formula & symmetry & system & functional & result \\
\hline
K2PtCl4 (potassium tetrachloroplatinate) & No. 123 & - & HSE06 hybrid DFT & calculated minimum direct band gap 3.38 eV; calculated E_g (with SOC) 3.09 eV; calculated lowest direct bandgap including spin-orbit interaction 3.13 eV \\
La-Mg-Ni compound La2MgNi2 & No. 71 & - & r2SCAN meta-GGA & ω_p 3.17 eV; root-mean-square Fermi velocity 3.16 ×10⁵ m/s; ρ_0λ product 17.0 ×10⁻¹⁶ Ω m²; smallest principal plasma frequency 2.77 eV; maximum plasma frequency 3.50 eV; figure of merit ρλ along the optimal transport axis 14.8 ×10⁻¹⁶ Ω m² \\
Sc-Co-Cu-Al compound ScCoCuAl & No. 216 & - & r2SCAN meta-GGA & real part of the dielectric constant at a wavelength of 633 nm -2.3; imaginary part of the dielectric function at 633 nm 16 \\
C6H12N2O6P2Zn2 & No. 14 & - & r2SCAN+rVV10 & zz component of the N electric-field-gradient tensor in its principal axis system -7.44 ×10²¹ V/m²; asymmetry parameter η of the N EFG tensor 0.13; N NQCC (absolute value) 3.68 MHz; highest N NQR frequency 2.87 MHz; zz component of the Zn electric-field-gradient tensor in its principal axis system 5.07 ×10²¹ V/m²; asymmetry parameter η of the Zn EFG tensor 0.69 \\
BaPd12Si6 (barium palladium silicide) & No. 166 & - & r2SCAN meta-GGA & Ba 5d contribution to N(E_F) in states per eV per Ba atom 0.96; Pd 4d contribution to N(E_F) in states per eV per Pd atom 0.27; Si 3p contribution to N(E_F) in states per eV per Si atom 0.54 \\
Cs6SrBr8 (cesium strontium bromide) & No. 148 & - & r2SCAN+rVV10 & pressure derivative of the band gap 123 meV/GPa; calculated slope of E_g versus the natural logarithm of volume -1.86 eV; calculated V(∂E_g^dir/∂V) -2.06 eV; inverse volume compressibility 15.1 GPa \\
W-Fe-Rh compound WFe4Rh & No. 216 & - & r2SCAN meta-GGA & real part of the dielectric constant at a wavelength of 633 nm -0.71; imaginary part of the dielectric function at 633 nm 38 \\
Ca3Mg2Fe(CO3)6 & No. 2 & - & r2SCAN+U & volume per atom 10.8 Å³ per atom \\
CuAl2Cl8 (copper(II) tetrachloroaluminate) & No. 14 & - & r2SCAN+U+rVV10 & hull distance 33 meV atom⁻¹; density ρ 2.39 g/cm^3 \\
V12CuGe3 (vanadium copper germanide) & No. 47 & - & r2SCAN meta-GGA & incompressibility 164 GPa \\
Ti-Cr-Ir-Ga compound TiCrIrGa & No. 216 & - & r2SCAN meta-GGA & g(E_F) 0.61 per eV per atom \\
(NO)(BrF4) & No. 108 & - & r2SCAN+rVV10 & volume per atom 14.3 Å³ per atom \\
ZnFe2Cl8 (zinc iron chloride) & No. 12 & - & HSE06 hybrid DFT & calculated minimum direct band gap 3.51 eV \\
Ba-Ag-Ga compound BaAg2Ga5 & No. 71 & - & r2SCAN meta-GGA & real part of the dielectric constant at a wavelength of 633 nm -11; imaginary part of the dielectric function at 633 nm 24 \\
Mg-Ir-Pd compound Mg4IrPd2 & No. 166 & 193Ir Mössbauer spectrum & r2SCAN meta-GGA & isomer shift at Ir nuclei with respect to a metallic Ir absorber -0.09 mm/s \\
Ru2InP (ruthenium indium phosphide) & No. 59 & - & r2SCAN meta-GGA & interband contribution to ε_2 at 0.5 eV 21; interband contribution to ε_2 at 0.75 eV 23; interband contribution to ε_2 at 1 eV 20; interband contribution to ε_2 at 1.25 eV 17; interband contribution to ε_2 at 1.5 eV 18; interband contribution to ε_2 at 2 eV 12 \\